First-principles data

According to PBEsol, a (10-10)-oriented surface of Au5Al in P-62m (17.2 Å slab) has an electron work function of 4.97 eV.

According to r2SCAN, a slab model of the (110) surface of LaSb (ca. 15 Å thick, outermost lanthanum exchanged for gadolinium) has an electron work function of 3.72 eV.

According to r2SCAN, neutral V_{Ba} (7-fold site) in Ba3MgAg3 in P-1 (supercell size: 28 atoms, reference: pure elements) has a formation energy E_f of 1.65 eV.

According to PBEsol, Fe_{Pt} in IrPtCuAl in F-43m (1 in every 8 substituted) has a density of electronic states g(E) within roughly 0.4 eV on either side of the Fermi level of 0.464 states/eV per atom, a spin polarization near E_F of -27.49 %, a net μ_spin per cell of 3.568 μB and a largest atomic spin magnetic moment of 2.682 μB.